DFT results

compound	symmetry	system	theory	calculated VBM–CBM gap [eV]
Al2B3N5	Imm2	(001) plane strained biaxially by +1%	PBEsol+D3(BJ)	3.0